Simulation summary

PBEsol predicts that a phosphorus dopant on a nitrogen site in titanium molybdenum nitride (TiMoN₂) (P-3m1, no. 164) (1 in 18) has a density of states within about 0.4 eV of the Fermi energy of 0.388 states/eV per atom.
r2SCAN predicts that the Nb-V-Au compound NbV₃Au₂ (Amm2, no. 38) has a ρ_calc of 11.51 g/cm^3, a mean nearest-neighbour distance of 2.655 Å, a unit-cell edge length a of 3.366 Å, a b lattice parameter of 4.175 Å, a unit-cell parameter c of 13.13 Å and an average distance between Nb and its 12 nearest neighbours of 2.821 Å.
rSCAN gives a bismuth dopant on a lead site in 4H-PbI₂ (25% Bi) (remark: doubtful) a total spin moment ms of the cell of 0.490 μ_B and a largest on-site spin moment of 0.258 μ_B.
optB88-vdW predicts that a bismuth dopant on a cadmium site in cinnabar-type CdTe (P3₁21, no. 152) (1 in 12) (remark: doubtful: it includes the strain energy of another functional's geometry) has a substitutional energy of 0.57 eV.